BaCeGeO5 in C2/c, No. 15 was studied in r2SCAN, where its hole mass (at 2° from c) equals 0.79 m_e, its hole mass (along b) equals 20 m_e and its hole mass (at 2° from the normal to the bc plane) equals 31 m_e.

ordered AgTe0.5SeS0.5 in Cmc2_1, No. 36 was studied in r²SCAN+rVV10, where its hole mass (along a) equals 1.2 m_e, its hole mass (along c) equals 2.0 m_e and its hole mass (along b) equals 3.8 m_e.

C14H8N2O8 in P-1, No. 2 was studied in r²SCAN+rVV10, where its hole mass (at 4° from [011]) equals 0.97 m_e and its hole mass (at 4° from the normal to the bc plane) equals 19 m_e.

CsNiBr3 in P63/mmc was studied in r²SCAN+U+rVV10, where its hole mass (in the ab plane) equals 2.3 m_e and its hole mass (along c) equals 4.6 m_e.

InPF6 in R-3m, No. 166 was studied in r2SCAN, where its hole mass (in the ab plane) equals 2.0 m_e and its hole mass (along c) equals 4.1 m_e.

C10H18N8NiO2 in P-1, No. 2 was studied in r²SCAN+rVV10, where its hole mass (at 2° from [1−10]) equals 2.3 m_e and its hole mass (at 2° from [110]) equals 35 m_e.

Within r²SCAN+rVV10, C14H10Au2CuN6 in P2_1/c, No. 14 is found to have a hole mass (at 17° from a) of 32 m_e.

Within r2SCAN, Pb2YSbO6 in C2/m, No. 12 is found to have a hole mass (along b) of 0.96 m_e, a hole mass (at 12° from a) of 1.4 m_e and a hole mass (at 12° from the normal to the ab plane) of 3.2 m_e.